First-principles data

1. tetragonal (P42/nmc) ZrO2 with Ga on 6.25% of the cation sites and compensating vacancies on 1.56% of the O sites, clamped to the polar phase's (111) plane at +1% biaxial strain, in its own lowest orientation, one quasi-random Zr30Ga2O63 cell: r²SCAN (remark: the same calculation in r2SCAN+rVV10 missed its lab check) film energy relative to the polar orthorhombic phase (Pca2_1) film 3.3 meV per formula unit
2. vacancy-compensated Gd-doped HfO₂ (monoclinic, P21/c) with 6.25% Gd on cation sites and 1.56% vacancies on O sites, lattice-matched to the polar phase's (111) plane under -1% biaxial strain, own minimum-energy orientation, cation disorder from a single Hf₃₀Gd₂O₆₃ SQS: r2SCAN+rVV10 (remark: not checked against measurements; the monoclinic phase is strongly distorted) film energy relative to the polar orthorhombic phase (Pca2_1) film 25.3 meV per formula unit